Simulation summary

trigonal WBaO4 [#152] by PBE => crystal density 5.50 g cm⁻³, signed distance to the hull of all other phases (positive above) 83 meV per atom, energy of cohesion 6.40 eV per atom; vs expt.: WBaO4 (tetragonal, I41/a): density = 6.4 g/cm³